Simulation summary

1. bare Ru(0001) slab, reaction AlMe3 → C3H8Al* + H* (by C-H scission; AlMe3 = trimethylaluminium) at a full inhibitor layer of bis(dimethylamino)dimethylsilane (bound by SiMe2(NMe2)2 → SiC6H17N2* + ½ H2; 1.9 per nm²), simulation cell cross-section 1.57 nm²: optB88-vdW//r2SCAN+rVV10 (remark: not checked against measurements; an unconfirmed saddle; other bonds change too; the inhibitors move aside, over an unknown barrier) transition-state level, with the zero of energy at the separated reactants -0.34 eV, activation barrier from the adsorbed state 0.74 eV, inhibitor-induced shift in transition-state energy (inhibited minus uninhibited surface, each at its best site) 0.76 eV